Simulation summary

Task: estimate the SevenNet-l3i5 (machine-learned potential) result for TaCoCu4 (F-43m).
Answer: bulk elastic modulus 241 GPa

Task: estimate the DFT-PBEsol result for monoclinic PbLaFeSnO6 (Pc) (remark: not the ground state).
Answer: bulk elastic modulus 162 GPa

Q: What does MACE-MPA-0 (machine-learned potential) give for TlMgBiI6 (P312)?
A: The bulk elastic modulus is 11 GPa.

Task: estimate the DFT-PBEsol result for orthorhombic BeMg3SeTe3 (Amm2).
Answer: bulk elastic modulus 44 GPa

Q: What does SevenNet-0 (machine-learned potential) give for hexagonal Mo4HfSiN2 (P-6m2)?
A: The bulk elastic modulus is 146 GPa.

Task: estimate the SevenNet-l3i5 (machine-learned potential) result for rhombohedral molybdenum aluminum carbide (Mo5Al2C3) (R-3m).
Answer: bulk elastic modulus 195 GPa

Task: estimate the DFT-PBEsol result for tetragonal lithium indium gallium selenide (LiInGa4Se8) (P-42m).
Answer: bulk elastic modulus 34 GPa

Task: estimate the PET-OMat-S (machine-learned potential) result for TiCrAs2 (Pmc21).
Answer: bulk elastic modulus 73 GPa

Q: What does r2SCAN+D3(BJ) give for monoclinic C7H8N4S (P21)?
A: The bulk elastic modulus is 12 GPa.

Q: What does SevenNet-l3i5 (machine-learned potential) give for cubic Cs2SnF6 (cesium hexafluorostannate) (Fm-3m)?
A: The bulk elastic modulus is 12 GPa.

Q: What does MACE-MPA-0 (machine-learned potential) give for monoclinic AsNO (Cc) (on the lattice of PNO)?
A: The bulk elastic modulus is 81 GPa.

Task: estimate the MACE-MPA-0 (machine-learned potential) result for monoclinic Ge6Se5 (C2/m).
Answer: bulk elastic modulus 16 GPa